Calculated properties

Task: estimate the DFT-PBEsol result for TiWNiAl5 (P2).
Answer: volume 14 Å³/atom

Q: What does DFT-PBEsol give for Tl₆Co₅Mn (Cmmm, no. 65) (+1% equibiaxial strain in (001))?
A: The volume is 16 Å³/atom.